Computed values

With r2SCAN, we obtain for Mg2NiSn in No. 216 a formation energy of -0.03 eV/atom. With PBE, we obtain for LiMn2O4 in No. 160 a magnetic moment of 0.29 μB/atom. With r2SCAN, we obtain for O3-type CrNaS2 in No. 166 a density of 3.23 g/cm³, an energy above competing phases of -106 meV/atom and a cohesive energy of 3.89 eV/atom. In experiments on it, the density is 3.3 g/cm³ (caswellsilverite, calculated from cell, X-ray). With optB86b-vdW, we obtain for Br2I3Ta in No. 190 a density of 4.76 g/cm³. Calculations on Na2PdTe in No. 194 with r2SCAN yield a density of 4.96 g/cm³, an energy above competing phases of 191 meV/atom, a cohesive energy of 2.79 eV/atom and a states at Fermi level of 0.02 per eV per atom. With r2SCAN+U, we obtain for Fe3LiO6 in No. 146 a magnetic moment of 0.30 μB/atom. With the Bethe-Salpeter equation (on r2SCAN's bands, from HSE06's gap), we obtain for K3S4Sb in No. 217 (gap: HSE06) a photon energy of the first bright exciton (counted from HSE06's gap) of 2.81 eV. With r2SCAN, we obtain for BaCuGa3N4 in No. 8 a magnetic moment of 0.00 μB/atom.